DFT results

1. Au$_{3}$Cu (100) (No. 139), slab thickness = 5.9 Å: HSE06 hybrid DFT vacuum work function 4.8 eV
2. Au$_{3}$Al$_{2}$ (100) (No. 62), slab thickness = 6.0 Å: r2SCAN meta-GGA vacuum work function 4.4 eV
3. Y$_{3}$PtAu$_{2}$In$_{3}$ (10$\bar{1}$0) (No. 189), slab thickness = 19.9 Å: r2SCAN+SOC vacuum work function 3.5 eV
4. Ni2B (Pnma), (010) surface, 9.6 Å film: HSE06 hybrid DFT vacuum work function 4.8 eV
5. HfTiSiGe (P21/m), (010) surface, 7.4 Å film: GGA-PBEsol vacuum work function 3.8 eV
6. Zr$_{2}$MnRh, (110)-oriented film, film thickness ~11 Å: GGA-PBEsol vacuum work function 4.1 eV
7. PtAg$_{2}$ (001) (No. 10), slab thickness = 12.3 Å: GGA-PBEsol (remark: doubtful) vacuum work function 4.7 eV
8. Ta$_{6}$W$_{5}$Al (001) (No. 71), slab thickness = 20.5 Å: r2SCAN+rVV10 vacuum work function 5.1 eV
9. Au8Ga2Sb (C2/m), (110) surface, 11.2 Å film: r2SCAN meta-GGA (remark: doubtful: the cells may differ in a second way, such as a distortion that only some of them made, so their differences needn't come from the stated change) vacuum work function 4.7 eV
10. HfPtSe$_{3}$Te (No. 8), nanosheet, thickness 1 layer: r2SCAN+D3(BJ) (remark: doubtful) vacuum work function 4.7 eV
11. Cr2Rh3Zn (P4/mmm), (110) surface, 8.5 Å film: GGA-PBEsol vacuum work function 4.7 eV
12. EuHgPb (10$\bar{1}$0) (No. 186), slab thickness = 8.6 Å: HSEsol vacuum work function 4.2 eV
13. Pd2Ga2Al, (10-10) film, about 11 Å thick (on the ordered crystal's own axes): HSEsol vacuum work function 4.7 eV
14. MgScCu$_{2}$Ga$_{2}$ (11$\bar{2}$0) (No. 164), slab thickness = 8.5 Å: DFT-LDA vacuum work function 4.4 eV
15. Sc$_{2}$FeIn (110) (No. 123), slab thickness = 6.7 Å: GGA-PBEsol vacuum work function 4.0 eV
16. CaZn$_{2}$GaAl (100) (No. 44), slab thickness = 10.2 Å: vdW-DF-cx vacuum work function 3.6 eV
17. Sc$_{2}$Pt$_{4}$AlSi (010) (No. 38), slab thickness = 7.1 Å: GGA-PBEsol vacuum work function 4.1 eV
18. Sc3HfPd4 (R-3m), (11-20) surface, 6.9 Å film: HSE06 hybrid DFT vacuum work function 3.6 eV
19. Ta$_{5}$Mn$_{4}$Rh (110) (No. 123), slab thickness = 8.5 Å: HSE06 hybrid DFT vacuum work function 4.7 eV
20. Ba2SrCa (R3m), (11-20) surface, 6.2 Å film: HSE06 hybrid DFT vacuum work function 2.5 eV
21. NbAu4 (I4/m), (110) surface, 13.5 Å film: GGA-PBEsol vacuum work function 5.2 eV
22. WRuGe2 (Fm-3m), (110) surface, 6.5 Å film: HSEsol+SOC vacuum work function 4.6 eV
23. Sc$_{2}$NiAs (010) (No. 38), slab thickness = 7.3 Å: BEEF-vdW vacuum work function 3.8 eV
24. Ca3RhCu (Pmmn), (100) surface, 12.6 Å film: GGA-PBEsol vacuum work function 3.0 eV
25. Cu5In (Cmmm), (100) surface, 5.7 Å film: EV93 vacuum work function 3.8 eV
26. Sc2HfGa, (110) film, about 9 Å thick (on the ordered crystal's own axes), with In for the outermost Ga: vdW-DF3-opt2 vacuum work function 4.1 eV
27. Ta$_{3}$V (110) (No. 225), slab thickness = 6.8 Å: r2SCAN meta-GGA vacuum work function 4.9 eV
28. MgGa$_{2}$ (0001) (No. 194), slab thickness = 13.6 Å: HSE06 hybrid DFT vacuum work function 4.6 eV
29. Ta$_{5}$Te$_{2}$ (No. 139), nanosheet, thickness 1 layer: rev-vdW-DF2 vacuum work function 3.8 eV
30. NiAu2 (C2/m), (001) surface, 6.7 Å film: GGA-PBEsol vacuum work function 5.1 eV
31. Nb$_{2}$Te$_{3}$ (010) (No. 11), slab thickness = 7.2 Å: r2SCAN meta-GGA vacuum work function 5.0 eV
32. Pd2InGa (P4/mmm), (110) surface, 6.5 Å film: GGA-PBEsol vacuum work function 4.7 eV